interstitial H near the interface of amorphous ZrO2 on amorphous Al2O3 (4.2 Å into the amorphous ZrO2 from interface 2, bonded to 1 O at charge +1, bonded to 2 Zr at charge -2) was studied in DFT-r2SCAN (remark: one site in one model; the same calculation in HSE06 missed its lab check), where its E(+1/-1) − EV, with EV of amorphous ZrO₂ equals 2.82 eV.